DFT results

## Al8ScLa7O24 [Pm-3m]
r2SCAN results
mean Bader charge on lanthanum atoms: 2.15 e
mean Bader charge on scandium atoms: 2.14 e
mean Bader charge on aluminum atoms: 2.60 e
mean Bader charge on oxygen atoms: -1.58 e

## LaYBr6 [C2/m]
r2SCAN+rVV10 results
nearest-neighbour Y–Br distance: 2.78 angstrom
nearest-neighbour La–Br distance: 2.92 angstrom

## LuBiB2O6 [R-3]
r2SCAN results
15 component of the elastic stiffness tensor in Voigt notation: -4.8 GPa

## Mn2NaAsO6 [R3]
r2SCAN+U results
mean Bader charge on sodium atoms: 0.87 e
mean Bader charge on manganese atoms: 1.79 e
mean Bader charge on arsenic atoms: 2.84 e
mean Bader charge on oxygen atoms: -1.22 e